formula; case; functional; remark; result
polar orthorhombic (Pca21) ZrO2 with Sn on 6.25% of the cation sites; ε_biax = 0%, (111) film, one Zr30Sn2O64 SQS, monodomain, axes: 1 long, 3 along P (P = 0 in fluorite); PBEsol; not checked against measurements; effective piezoelectric coefficient d33,f of a clamped film along the film normal -2.59 pm/V
wurtzite ZnO with 8.33% Cd on the cation sublattice; (0001) monodomain film, in-plane biaxial strain -2%, a single quasi-random Zn44Cd4O48 configuration; r2SCAN+rVV10; this method missed its lab check; effective piezoelectric coefficient d33,f of a clamped film along the film normal 4.47 pm/V
wurtzite ZnO with 25% Ca on the cation sublattice; (0001) monodomain film, in-plane biaxial strain -2%, a single quasi-random Zn36Ca12O48 configuration; r²SCAN; the same calculation in r2SCAN+rVV10 missed its lab check; effective piezoelectric coefficient d33,f of a clamped film along the film normal 8.06 pm/V
polar orthorhombic ZrO2 (space group Pca2_1) with 6.25% of the cations replaced by Al and 3.12% of the anions replaced by Cl; stress-free, one Zr30Al2O62Cl2 SQS, monodomain, 1 = long axis, 3 = polarization direction with fluorite as the nonpolar reference; r2SCAN+rVV10; not checked against measurements; piezoelectric strain coefficient d33,f of a laterally clamped film, along c -5.57 pm/V
Sc-doped polar orthorhombic HfO2 (Pca2₁) with Sc on 12.5% of cation sites and charge-compensating vacancies on 3.12% of O sites; ε_biax = 0%, (001) film, one Hf28Sc4O62 SQS, monodomain, axes: 1 long, 3 along P (P = 0 in fluorite); r2SCAN+rVV10; not checked against measurements; effective piezoelectric coefficient d33,f of a clamped film along the film normal -2.35 pm/V
Mg and Ti co-doped wurtzite GaN (16.7% and 16.7% of cation sites, respectively); (0001) monodomain film, in-plane biaxial strain +2%, a single quasi-random Ga32Mg8Ti8N48 configuration; PBEsol; the same calculation in r2SCAN+rVV10 missed its lab check; effective piezoelectric coefficient d33,f of a clamped film along the film normal 7.06 pm/V
Li-doped polar orthorhombic HfO2 (Pca2₁) with Li on 6.25% of cation sites and charge-compensating vacancies on 4.69% of O sites; stress-free, one Hf30Li2O61 SQS, monodomain, 1 = long axis, 3 = polarization direction with fluorite as the nonpolar reference; PBEsol; not checked against measurements; piezoelectric strain coefficient d33,f of a laterally clamped film, along c -1.15 pm/V